Compound	Case	Theory	Remark	Result
SiMe3(OMe) adsorbed on amorphous SiO2 with 2.1 OSiMe3 and 2.1 OH per nm²	coverage 0.69 per nm², intact	r2SCAN+rVV10	one small patch, and a learned potential made the glass	surface deformation energy 0.26 eV; adsorbate strain energy (distortion/interaction analysis) 0.02 eV; interaction energy of adsorbate and substrate frozen in their adsorbed geometries -1.06 eV; adsorption energy contribution from nonlocal vdW correlation -0.36 eV
ruthenium	Ru diffusion via vacancies, path: a nearest-neighbour hop in the basal plane	DFT-r2SCAN	-	E_mig 2.37 eV
amorphous InGaZnO4 with a low mass density of 5.53 g cm⁻³	O atom (bonded to 2 In, 1 Ga and 1 Zn; 2.37 Å from the defect) at an O vacancy (charge +2; the missing O was bonded to 3 Ga and 1 Zn; nearest metals Ga at 2.1 Å, Zn at 2.3 Å, Ga at 2.4 Å, Ga at 2.4 Å and Ga at 3.1 Å)	DFT-r2SCAN	such values missed their lab check; a learned potential made the glass	¹⁷O NMR quadrupolar coupling parameter C_Q 3.66 MHz; electric field gradient asymmetry parameter 0.74
amorphous HfO2 surface with OH at an areal density of 6.7 nm⁻²	C atom (bonded to 3 H and C; one of 2 alike) of intact adsorbed acetone, coverage 0.84 per nm²	HSE06 ΔSCF on r2SCAN+rVV10 geometries	its lab check passed, but had no case like this; one small patch, and a learned potential made the glass; a bond of the surface opens	BE(C 1s) relative to E_vac of the surface prior to adsorption (single-line experimental calibration) 289.27 eV
amorphous Si3N4 with 4.3×10¹⁴ cm⁻² NH2 and 4.3×10¹⁴ cm⁻² NH	reaction [C5H7O2]* + Hf(OiPr)4 → OiPr* + [C5H7O2]Hf(OiPr)3 (Hf(OiPr)4 = tetraisopropoxohafnium) at a full inhibitor layer of acetylacetone (enol) (bound by Hacac + NH2* → C5H7O2* + NH3; 3.4 per nm²), less one molecule per cell,, 1.16 nm² cell	optB88-vdW//r2SCAN+rVV10	not checked against measurements; its edge-sharing tetrahedra may be unusually reactive; one patch of a glass that a learned potential made; the slab has a lower form	transition-state level, with the zero of energy at the separated reactants 1.30 eV; energy of the adsorbed products relative to the separated reactants -0.96 eV; energy of the separated products relative to the separated reactants -0.48 eV